First-principles data

r²SCAN run on Mg at the bcc Mo Σ19(116)[1-10] STGB, substituted for Mo, areal solute concentration 1.63 atoms/nm² finished: shortest Mg-Mo distance = 2.72 Å, Bader charge of the Mg solute = 1.56 e, expansion normal to the boundary, relative to the clean one = 0.02 Å